Simulation summary

Task: estimate the r2SCAN result for the (10-10) surface of Y3Mg3AgAu2 (P-62m) (terminated by Au over Y).
Answer: work function φ 3.58 eV

Task: estimate the r2SCAN result for the (101) surface of CoSn2 (I4/mcm) (terminated by Sn over Co).
Answer: work function φ 4.33 eV

Task: estimate the r2SCAN result for the (100) surface of CaP3 (P-1) (ending in half a plane of P over P).
Answer: work function φ 4.39 eV

Task: estimate the r2SCAN result for the (111) surface of inverse perovskite Yb3SnO (terminated by O over Yb3Sn).
Answer: work function φ 3.61 eV

Q: What does r2SCAN give for the (110) surface of SrZn2 (Imma) (terminated by half a plane of Sr over Zn)?
A: The work function φ is 2.88 eV.

Task: estimate the r2SCAN result for the (110) surface of YMgCu4 (F-43m) (terminated by 2 Cu over YMgCu2).
Answer: work function φ 4.35 eV

Q: What does r2SCAN give for the (112) surface of Sr2Pt3ZnGe4 (P-4m2) (ending in PtGe over Sr2PtZnGe2)?
A: The work function φ is 3.87 eV.

Task: estimate the r2SCAN result for the (100) surface of CaCu4P2 (P42/mnm) (ending in P over Cu).
Answer: work function φ 4.69 eV

Q: What does r2SCAN give for the (0001) surface of MgZr4C3 (R-3m) (ending in Mg over Zr)?
A: The work function φ is 4.01 eV.

Task: estimate the r2SCAN result for the (11-20) surface of CaPd2Al3 (P6/mmm) (terminated by Ca3Pd2Al over 2 Al).
Answer: work function φ 3.32 eV

Task: estimate the r2SCAN result for the (10-10) surface of NiAs-type RhBi (P63/mmc) (ending in Bi over 2 Rh).
Answer: work function φ 4.37 eV

Q: What does r2SCAN give for the (10-10) surface of Sc8Se (P-62m) (terminated by half a plane of Sc2Se over Sc)?
A: The work function φ is 3.54 eV.

Q: What does r2SCAN give for the (11-20) surface of Sc6IrTe2 (P-62m) (ending in 2 Sc over IrTe2)?
A: The work function φ is 2.95 eV.

Q: What does r2SCAN give for the (10-10) surface of LaPd6Ga4 (P-6m2) (terminated by 2 Pd over Ga, Ga, 2 Pd and Pd)?
A: The work function φ is 4.50 eV.

Q: What does r2SCAN give for the (110) surface of Cr3Si-type Mo3Si (terminated by Mo over Mo and Mo)?
A: The work function φ is 3.84 eV.

Q: What does r2SCAN give for the (001) surface of Sc5Si2Te (I4/mcm) (ending in Te over 2 Sc)?
A: The work function φ is 3.82 eV.

Task: estimate the r2SCAN result for the (20-21) surface of SrNi2Al9 (P6/mmm) (terminated by NiAl over 2 Al).
Answer: work function φ 4.09 eV

Q: What does r2SCAN give for the (311) surface of LuNi2O4 (Fd-3m) (terminated by Ni over 3 O)?
A: The work function φ is 4.23 eV.

Q: What does r2SCAN give for the (010) surface of Dy2RuB6 (Pbam) (terminated by B over DyB, Dy and RuB)?
A: The work function φ is 3.67 eV.

Task: estimate the r2SCAN result for the (111) surface of Au2TiAl (Fm-3m) (terminated by Au over Ti).
Answer: work function φ 4.76 eV

Experiment gives TaSi2 (P6222) a work function of 4.71 eV (298 K).
Task: estimate the r2SCAN result for the (10-11) surface of C40 TaSi2 (P6422) (terminated by Si over TaSi).
Answer: work function φ 4.57 eV

Task: estimate the r2SCAN result for the (110) surface of VMn (Pm-3m) (ending in VMn over VMn).
Answer: work function φ 4.51 eV

Task: estimate the r2SCAN result for the (10-11) surface of YIr3 (R-3m) (terminated by Ir over Y).
Answer: work function φ 3.73 eV

Q: What does r2SCAN give for the (001) surface of TiV2C (Cmcm) (ending in TiC over V)?
A: The work function φ is 2.91 eV.

Q: What does r2SCAN give for the (20-1) surface of La2Y3Pd2 (C2/m) (terminated by La over La)?
A: The work function φ is 2.84 eV.

Task: estimate the r2SCAN result for the (0001) surface of shandite Co3In2S2 (terminated by half a plane of In over S).
Answer: work function φ 4.85 eV

Q: What does r2SCAN give for the (100) surface of Nb2RuB2 (P4/mnc) (terminated by half a plane of Ru over 2 B)?
A: The work function φ is 4.08 eV.

Q: What does r2SCAN give for the (10-11) surface of YSc6Zr (P-6m2) (terminated by 2 Sc over 2 Sc and ScZr)?
A: The work function φ is 2.95 eV.

Task: estimate the r2SCAN result for the (001) surface of Nb4RhPt3 (C2/m) (terminated by half a plane of Pt over Nb, Pt, Nb and Rh).
Answer: work function φ 4.29 eV

Task: estimate the r2SCAN result for the (111) surface of ScAg2In (Fm-3m) (terminated by Sc over Ag).
Answer: work function φ 3.04 eV

Task: estimate the r2SCAN result for the (100) surface of Eu2BiS4 (Pnma) (terminated by Eu over S).
Answer: work function φ 4.31 eV

Task: estimate the r2SCAN result for the (001) surface of ScZrAl2 (P4/mmm) (terminated by Sc over Al).
Answer: work function φ 3.82 eV